DFT results

Sb in place of Si at the interface of β-Si3N4 on Si(111), 1.95×10¹⁴ per cm² / HSE06 (remark: a nearly equal site gives another shift; an idealized interface; this method failed its lab check) / energy of segregation from the silicon interior to the interface: -0.49 eV / interface segregation energy, referenced to the dopant in bulk β-Si3N4: -6.08 eV / difference in impurity formation energy, bulk beta-Si3N4 minus bulk Si: 5.60 eV / electron potential energy step due to the dopant, Si3N4 side minus Si side: 0.00 eV
substitutional Ru on the Ni site at the NiSi(010)/Si(001) interface, 0.84×10¹⁴ per cm² / r2SCAN (remark: an idealized interface; this method failed its lab check) / ΔE_seg (NiSi bulk → interface): -0.33 eV / Δφ_Bn, doped minus clean interface: 0.06 eV
H as an interstitial at the interface of C49-TiSi2(021) on Si(110), 1.19×10¹⁴ per cm² / r2SCAN (remark: the contact is strongly strained; an idealized interface; this method failed its lab check) / energy of segregation from the silicon interior to the interface: -1.72 eV / segregation energy from bulk C49-TiSi2: -1.04 eV / impurity energy difference between bulk C49-TiSi2 and bulk Si, E(C49-TiSi2) − E(Si): -0.68 eV
Sb in place of Si at the interface of WSi2(110) on Si(111), 1.95×10¹⁴ per cm² / r2SCAN (remark: a nearly equal site gives another shift; the contact is strongly strained; an idealized interface; this method failed its lab check) / energy of segregation from the silicon interior to the interface: -0.63 eV / ΔE_seg (WSi2 bulk → interface): -2.71 eV / relative solute energy in bulk WSi2 (solute in bulk Si taken as zero): 2.08 eV
Be in place of Ga at the interface of Pd(001) on GaN(0001), 1.42×10¹⁴ per cm² / HSE06 (remark: the reference site may not be converged; a lone dopant may differ; an idealized interface; the same calculation in r2SCAN failed its lab check on Si and Ge) / ΔE_seg (GaN bulk → interface): -1.06 eV
fluorine interstitial defect at the interface formed by GaAs on the (001) face of germanium, 0.78×10¹⁴ per cm² / r2SCAN / energy of segregation from the germanium interior to the interface: -0.61 eV / ΔE_seg (GaAs bulk → interface): -0.17 eV
sodium interstitial defect at the interface formed by Si0.75Ge0.25 on the (110) face of silicon, 1.19×10¹⁴ per cm² / r2SCAN (remark: the alloy is an ordered stand-in) / energy of segregation from the silicon interior to the interface: -0.15 eV / ΔE_seg (Si0.75Ge0.25 bulk → interface): 0.01 eV / relative solute energy in bulk Si0.75Ge0.25 (solute in bulk Si taken as zero): -0.16 eV
oxygen on an interstitial interface site of a WSi2(110) film on Si(111), 0.49×10¹⁴ per cm² / r2SCAN (remark: another sort of site lies lower; the contact is strongly strained; an idealized interface; this method failed its lab check) / energy of segregation from the silicon interior to the interface: -0.76 eV / ΔE_seg (WSi2 bulk → interface): -5.29 eV
carbon substituted for germanium or silicon at the interface between SiO2 and the Si0.75Ge0.25(001) substrate, 0.83×10¹⁴ per cm² / r2SCAN (remark: an idealized interface; this method failed its lab check) / ΔE_seg (Si0.75Ge0.25 bulk → interface): -0.98 eV / ΔV_dopant (electron energy, SiO2 − Si0.75Ge0.25): -0.02 eV
NiSi(001) contact to Si(001) with selenium substituted for silicon at the interface, 1.12×10¹⁴ per cm² / HSE06 (remark: a nearly equal site gives another shift; the contact is strongly strained; the reference site may not be converged; an idealized interface; the same calculation in r2SCAN failed its lab check) / energy of segregation from the silicon interior to the interface: -2.13 eV / ΔE_seg (NiSi bulk → interface): -1.88 eV / relative solute energy in bulk NiSi (solute in bulk Si taken as zero): -0.25 eV
interstitial O at the TiN(111)/Si(111) interface, 1.95×10¹⁴ per cm² / HSE06 (remark: another sort of site lies lower; the contact is strongly strained; a lone dopant may differ; an idealized interface; the same calculation in r2SCAN failed its lab check) / energy of segregation from the silicon interior to the interface: -1.10 eV / ΔE_seg (TiN bulk → interface): -6.74 eV / relative solute energy in bulk TiN (solute in bulk Si taken as zero): 5.64 eV
Be substituting for Ge or Si at the interface between Si0.5Ge0.5 and the Ge(001) substrate, 1.55×10¹⁴ per cm² / r2SCAN (remark: the alloy is an ordered stand-in) / energy of segregation from the germanium interior to the interface: 0.07 eV / ΔE_seg (Si0.5Ge0.5 bulk → interface): -0.48 eV / relative solute energy in bulk Si0.5Ge0.5 (solute in bulk Ge taken as zero): 0.55 eV
C in place of As at the interface of Al0.25Ga0.75As on GaAs(001), 1.56×10¹⁴ per cm² / r2SCAN / ΔE_seg (GaAs bulk → interface): -0.12 eV / ΔE_seg (Al0.25Ga0.75As bulk → interface): -0.04 eV / solute energy within Al0.25Ga0.75As referenced to that within GaAs: -0.08 eV
Hf in place of Ga at the interface of Au(001) on β-Ga2O3(100), 0.71×10¹⁴ per cm² / r2SCAN (remark: an idealized interface; this method failed its lab check on Si and Ge) / interface segregation energy, referenced to the dopant in bulk β-Ga2O3: -0.80 eV
S in place of Si at the interface of MoSi2(110) on Si(001), 1.12×10¹⁴ per cm² / HSE06 (remark: a lone dopant may differ; an idealized interface; the same calculation in r2SCAN failed its lab check) / ΔE_seg (MoSi2 bulk → interface): -2.71 eV / Δφ_Bn, doped minus clean interface: -0.42 eV
C incorporated on the As sublattice at the In0.5Al0.5As-on-In0.5Ga0.5As(001) interface, 0.72×10¹⁴ per cm² / r2SCAN / ΔE_seg (In0.5Ga0.5As bulk → interface): -0.22 eV / ΔE_seg (In0.5Al0.5As bulk → interface): -0.06 eV